First-principles data

At the HSE06 level, Re incorporated on the Al sublattice in α-alumina (charge -1, spin 1/2, about C1 symmetry, nucleus: O with 3 Al at 1.81 to 2.01 Å and 1 Re at 2.08 Å, 2.08 Å from the atom with the most spin) shows an isotropic ¹⁷O hyperfine coupling a of -6.66 MHz, an axial ¹⁷O hyperfine coupling b (A∥ = a + 2b) of -6.33 MHz, a quadrupole coupling eQVzz/h of ¹⁷O of 2.16 MHz, a field-gradient asymmetry η of 0.75, a net spin on the atom (in its Voronoi cell) of 0.048 electrons and a net s spin on the atom (in its PAW sphere) of 0.001 electrons. According to DD-PBE0 on HSE06 geometries, a pair made of C incorporated on the O sublattice and Sc incorporated on the Hf sublattice in ordered Hf0.5Zr0.5O2 (Pc) (polar orthorhombic phase, Hf and Zr in alternate (001) planes, charge 0, spin 1/2, on the O site with 2 Hf and 1 Zr at a mean 2.11 Å, about C1 symmetry, nucleus: O with 2 Hf at 2.13 to 2.18 Å and 2 Zr at 2.16 to 2.28 Å, 4.39 Å from the atom with the most spin) (remark: this charge is never the stable one) has an isotropic ¹⁷O hyperfine coupling a of -9.03 MHz, an axial ¹⁷O hyperfine coupling b (A∥ = a + 2b) of -3.14 MHz, a quadrupole coupling eQVzz/h of ¹⁷O of -1.31 MHz and a net spin on the atom (in its Voronoi cell) of 0.018 electrons. At the r2SCAN on HSE06 geometries level, a pair made of N incorporated on the O sublattice and Ta incorporated on the Hf sublattice in baddeleyite-type hafnium oxide (charge -1, spin 1/2, on the O site with 4 Hf at a mean 2.20 Å, about C1 symmetry, nucleus: O with 2 Hf at 2.03 to 2.12 Å and 1 Ta at 2.09 Å, 2.09 Å from the atom with the most spin) (remark: in a test radical the isotropic part was over 25% off the all-electron value) shows an isotropic ¹⁷O hyperfine coupling a of 1.13 MHz and an axial ¹⁷O hyperfine coupling b (A∥ = a + 2b) of -1.69 MHz. According to PBEsol on HSE06 geometries, W incorporated on the Zr sublattice in monoclinic zirconia (charge -1, spin 3/2, about C1 symmetry, nucleus: O with 2 Zr at 2.03 to 2.08 Å and 1 W at 2.06 Å, 2.06 Å from the atom with the most spin) has an isotropic ¹⁷O hyperfine coupling a of -0.18 MHz, an axial ¹⁷O hyperfine coupling b (A∥ = a + 2b) of 1.71 MHz, a quadrupole coupling eQVzz/h of ¹⁷O of -1.55 MHz and a net spin on the atom (in its Voronoi cell) of 0.093 electrons. At the PBEsol on HSE06 geometries level, Ti incorporated on the Ga sublattice in β-gallium oxide (C2/m) (charge 0, spin 1/2, on the Ga site with 6 O at a mean 2.00 Å, about Cs symmetry, nucleus: O with 2 Ga at 1.82 to 1.93 Å and 1 Ti at 2.01 Å, 2.01 Å from the atom with the most spin, mean of 2 alike) shows an isotropic ¹⁷O hyperfine coupling a of 0.68 MHz, an axial ¹⁷O hyperfine coupling b (A∥ = a + 2b) of -1.81 MHz, a quadrupole coupling eQVzz/h of ¹⁷O of -3.63 MHz and a net spin on the atom (in its Voronoi cell) of 0.014 electrons.